Formula	Space group	Case	Functional	Remark	Result
4H-SiC	P63mc	vacancy of Si next to interstitial H, 4H polytype, charge 0, spin 3/2, on the hexagonal site of Si, about C3v symmetry, nucleus: C with 3 Si at 1.84 to 1.85 Å, with the most spin, mean of 3 alike	r2SCAN on HSE06 geometries	a state with opposed spins is lower; not HSE06's ground state	Voronoi spin population of the atom 0.730 electrons
monoclinic hafnium oxide	No. 14	oxygen vacancy (V_O), charge -2, spin 1, on the O site with 4 Hf at a mean 2.20 Å, about C1 symmetry, nucleus: Hf with 6 O at 2.06 to 2.28 Å, 3.86 Å from the atom with the most spin	HSE06	the ground state is unsure	Voronoi spin population of the atom 0.170 electrons; net s-electron spin within the atom's projector augmented-wave sphere 0.002 electrons; integrated p spin density inside the atomic PAW sphere 0.003 electrons; d-orbital spin population in the atom's PAW sphere 0.116 electrons
c-silicon	-	platinum–oxygen defect pair (Pt_Si–O_i), charge -1, spin 1/2, about Cs symmetry, nucleus: Si with 4 Si at 2.33 to 2.37 Å, 3.99 Å from the atom with the most spin, mean of 2 alike	r2SCAN on HSE06 geometries	sensitive to the k-mesh	Voronoi spin population of the atom 0.022 electrons
α-quartz SiO2	P3221	Al on Si's site next to interstitial F, charge +1, spin 1/2, about C1 symmetry, nucleus: Si with 4 O at 1.60 to 1.62 Å, 3.63 Å from the atom with the most spin	PBEsol on HSE06 geometries	a lower, rearranged state exists; HSE06, which gave the structure, may spread the hole too far	Voronoi spin population of the atom -0.002 electrons
ZB gallium arsenide	-	arsenic vacancy (V_As), charge +2, spin 1/2, about C3v symmetry, nucleus: Ga with 3 As at 2.40 Å, 4.5 Å from the atom with the most spin	HSE06	this charge is never the stable one	Voronoi spin population of the atom 0.106 electrons; net s-electron spin within the atom's projector augmented-wave sphere 0.002 electrons; integrated p spin density inside the atomic PAW sphere 0.037 electrons; d-orbital spin population in the atom's PAW sphere 0.001 electrons
β-Si3N4	P63/m	Al on Si's site next to interstitial O, charge 0, spin 1/2, about C1 symmetry, nucleus: Si with 4 N at 1.72 to 1.74 Å, 3.07 Å from the atom with the most spin	r2SCAN on HSE06 geometries	-	Voronoi spin population of the atom 0.000 electrons
anatase TiO2	I41/amd	Cu on Ti's site, charge -2, spin 1/2, about C2v symmetry, nucleus: Ti with 6 O at 1.85 to 2.01 Å, 3.72 Å from the atom with the most spin, mean of 2 alike	r2SCAN on HSE06 geometries	-	Voronoi spin population of the atom 0.011 electrons
hafnon (hafnium silicate)	-	boron-for-silicon substitution (B_Si), charge +1, spin 1, about C2v symmetry, nucleus: Hf with 8 O at 2.05 to 2.32 Å, 2.32 Å from the atom with the most spin, mean of 2 alike	r2SCAN on HSE06 geometries	a lower, rearranged state exists	Voronoi spin population of the atom -0.008 electrons
zinc-blende Si0.5Ge0.5	-	hydrogen interstitial (H_i), an ordered alloy, charge 0, spin 1/2, about C3v symmetry, nucleus: Si with 4 Ge at 2.40 to 2.42 Å, 2.41 Å from the atom with the most spin, mean of 3 alike	PBEsol on HSE06 geometries	this charge is never the stable one; probably depends on the cell's size; sensitive to the k-mesh	Voronoi spin population of the atom 0.015 electrons
m-zirconia	-	fluorine–hydrogen defect pair (F_O–H_i), charge +1, spin 1/2, on the O site with 3 Zr at a mean 2.09 Å, about C1 symmetry, nucleus: Zr with 6 O at 2.11 to 2.21 Å and 1 F at 2.23 Å, with the most spin	DD-PBE0 on HSE06 geometries	this charge is never the stable one	Voronoi spin population of the atom 0.388 electrons
sinoite (disilicon dinitride oxide)	-	aluminum–hydrogen defect pair (Al_Si–H_i), charge -1, spin 1/2, about C1 symmetry, nucleus: Si with 1 O at 1.64 Å and 3 N at 1.68 to 1.74 Å, 3.1 Å from the atom with the most spin	PBEsol on HSE06 geometries	this charge is never the stable one	Voronoi spin population of the atom 0.002 electrons
α-Al2O3	R-3c	Hf on Al's site, charge 0, spin 1/2, about C3 symmetry, nucleus: Al with 6 O at 1.82 to 1.99 Å, 2.91 Å from the atom with the most spin, mean of 3 alike	PBEsol on HSE06 geometries	-	Voronoi spin population of the atom 0.005 electrons